Calculations on the 3-layer microtwin on (111) in InSb (indium monoantimonide) in F-43m (for the pair of bounding faces) with PBEsol on r2SCAN geometries yield a step in an electron's potential energy across the fault (going towards the cation face) of -0.003 eV.

Calculations on the intrinsic stacking fault on (111) in GaN in F-43m with HSE06 on r2SCAN geometries yield a step in an electron's potential energy across the fault (going towards the cation face) of 0.191 eV.

Calculations on the (111) ISF in ZnSe (zinc monoselenide) in F-43m (biaxially stretched by 2% in the plane) with LDA on r2SCAN geometries yield a step in an electron's potential energy across the fault (going towards the cation face) of 0.019 eV.

Calculations on the single Shockley stacking fault (1SSF) (3,1) on the (0001) plane of SiC (carborundum) in P63mc (4H, Zhdanov sequence towards the Si face, 3% out-of-plane compression, work done against this fixed stress included) with LDA on r2SCAN geometries yield a step in an electron's potential energy across the fault (going towards the cation face) of -0.007 eV.